First-principles data

rev-vdW-DF2 gives HfTiSSe3 (P3m1) (at 3 GPa) (remark: doubtful) a DOS near EF (about ±0.2 eV) of 0.213 states/eV per atom.
LAK gives Pd3Ni3In2Sb2 (Pmm2) a DOS near EF (about ±0.2 eV) of 0.477 states/eV per atom.
LAK predicts that ZrTaSi2 (Pmmm, #47) has a DOS near EF (about ±0.2 eV) of 0.464 states/eV per atom and a mean magnitude of the group velocity on the Fermi surface of 6.265 10⁵ m/s.
PBE+D3(BJ) gives WReS3Te (P3m1, #156) a DOS near EF (about ±0.2 eV) of 0.349 states/eV per atom.
r2SCAN+rVV10 predicts that CeMoSi (P4/nmm, #129) has a DOS near EF (about ±0.2 eV) of 1.899 states/eV per atom.
LDA predicts that ReMoO6 (P4mm, #99) has a DOS near EF (about ±0.2 eV) of 0.165 states/eV per atom.
LDA gives Mg2Y (P63/mmc, #194) a DOS near EF (about ±0.2 eV) of 0.910 states/eV per atom.
GGA-PBEsol gives PdSe (palladium(II) selenide) (Fm-3m, #225) a DOS near EF (about ±0.2 eV) of 0.595 states/eV per atom and a mean magnitude of the group velocity on the Fermi surface of 9.332 10⁵ m/s.
LDA predicts that FeB-type hafnium monosilicide (Pnma, #62) ([010]–[100] shear strain: +4.5%) has a DOS near EF (about ±0.2 eV) of 0.225 states/eV per atom, an elastic strain energy of 17.09 meV/atom and a shear stress of 7.422 GPa.
r²SCAN predicts that AuZr2 (I4/mmm, #139) has a DOS near EF (about ±0.2 eV) of 0.450 states/eV per atom and a mean magnitude of the group velocity on the Fermi surface of 4.479 10⁵ m/s.
rVV10 gives Pt2Al3 (P-3m1, #164) a DOS near EF (about ±0.2 eV) of 0.179 states/eV per atom.
GGA-PBE predicts that Pt3GeSi (Cmcm, #63) has a DOS near EF (about ±0.2 eV) of 0.354 states/eV per atom.